Calculated properties

r2SCAN ΔSCF on r2SCAN+rVV10 geometries gives a surface Al atom (bonded to 3 N, and to C of the adsorbate; 1.7 Å below the adsorbate-free surface's top heavy atom; Al-N 1.90 to 1.91 Å, Al-adsorbate C 2.08 Å) beside intact adsorbed GaMe3 on (0001) surface of AlN with three fluorine atoms for every four outermost aluminum atoms (adsorption density 1.00 nm⁻²) (remark: its lab check passed, but had no case like this; the slab has an unscreened polarization field; the slab's own field lowers the top's lines by roughly 0.55 eV against the substrate's; at best metastable, as a reacted form is lower; a bond of the surface opens) a core-level Al 2p3/2 binding-energy shift (relative to the substrate's own line) of -0.14 eV and an initial-state part of the Al 2p3/2 shift (relative to the substrate's own line) of -0.18 eV. PBEsol ΔSCF on r2SCAN+rVV10 geometries gives a surface Al atom (bonded to 4 O; 2.4 Å below the adsorbate-free surface's top heavy atom) beside reacted ZrCl4 (split into Cl3Zr (on Al and O) and Cl (on Al)) on bare amorphous Al2O3 (coverage 0.90 per nm²) (remark: its lab check passed, but had no case like this; one small patch, and a learned potential made the glass; other products may be lower) a core-level Al 2p3/2 binding-energy shift (relative to the substrate's own line) of 0.41 eV.